DFT results

| formula | symmetry | case | theory | remark | result | experiment |
|---|---|---|---|---|---|---|
| (001)-oriented tetragonal Fe₂MgO₃ surface | I4/mmm | t_film = 19.3 Å | DFT (PBE) | - | theoretical band gap 0.00 eV | - |
| (112̄0)-oriented trigonal Cd₂SSe surface | P3m1 | t_film = 4.2 Å | DFT (PBEsol) | - | surface energy 0.30 J/m2 | - |
| NiCoFe | - | (010)-oriented film, ~9 Å thick, indexed on the ordered crystal's axes, outermost Fe replaced by Mn | DFT (r2SCAN) | - | work function 4.37 eV | - |
| Ta2WMo2 | Cm | (010) surface, 9.1 Å film | DFT (PBE) | - | work function 4.60 eV | - |
| Fe3NiP2 | Pmn21 | - | MACE-MPA-0 (machine-learned potential) | - | volume 10.8 Å³/atom | - |
| (112̄0)-oriented rhombohedral Mg₂SSe surface | R3̄m | t_film = 3.8 Å | DFT (PBEsol) | - | surface energy 0.66 J/m2 | - |
| (110)-oriented monoclinic ZnMg₄O₅ surface | C2/m | t_film = 8.5 Å | DFT (PBE) | - | ionization energy 4.94 eV | - |
| SiGe7 | R3m | neutral Ge vacancy (site 2 of 3), under +1.6% of biaxial strain in the (111) plane, 32-atom cell, Si-rich | DFT (r2SCAN) | doubtful: it includes the strain energy of another functional's geometry | defect formation energy 3.43 eV | - |
| hexagonal Cu₅Ca | P6/mmm | - | DFT (PBEsol) | - | energy of formation -0.10 eV/atom | - |
| InCu3O2 | R-3m | (0001) surface, 6.5 Å film | RPBE | - | electron affinity 3.62 eV | - |
| (100)-oriented θ-Al₂O₃ surface | C2/m | t_film = 17.4 Å | DFT (PBE) | - | surface energy 0.61 J/m2 | Al2O3 (phase not stated): mean surface energy 0.905 J/m² (polycrystal) |
| (112̄0)-oriented trigonal SbPbAsO₆ surface | P312 | t_film = 10.4 Å | DFT (PBEsol) | doubtful: it includes the strain energy of another functional's geometry | surface energy 0.88 J/m2 | - |
| (0001)-oriented hcp Ag surface | P6₃/mmc | t_film = 4.7 Å | DFT (r2SCAN) | - | mean distance to the nearest neighbour 2.884 Å; distance between the film's outermost nuclei 2.353 Å; shortest distance between two atoms 2.884 Å | - |
| cubic Ta₆GeSi | Pm3̄ | indium substituting for silicon, sublattice concentration 1/4 | LAK | - | density of states within about 0.4 eV of the Fermi level 0.795 states/eV per atom | - |
| (001)-oriented clinopyroxene MgGeO₃ surface | - | t_film = 10.2 Å | vdW-DF2 | - | ionization energy 6.48 eV | - |
| triclinic LiNa₃Cs₄Si₂O₈ | P1 | - | MACE-MPA-0 (machine-learned potential) | - | bulk modulus 29 GPa | - |